First-principles data

Task: estimate the derived from Berry phases for the Born charges (r²SCAN+U) result for WTaO5 [P-1].
Answer: maximum principal-axis Born charge Z* for W 8.85 e